SiOCH, modeled as methylated amorphous SiO2 with 2.8 Si-CH3 and 1.4 OH per nm², reaction OH* + aniline → NHPh* + H2O, A = 1.45 nm² per cell; r2SCAN+rVV10 (remark: one patch of a glass that a learned potential made; the slab may have a lower form); Bader charge of the reacting Si atom at the transition state 3.32 e; Bader charge of the reacting O atom at the transition state -1.29 e; Bader charge of the reacting N atom at the transition state -1.47 e; Bader charge of the reacting H atom at the transition state 0.57 e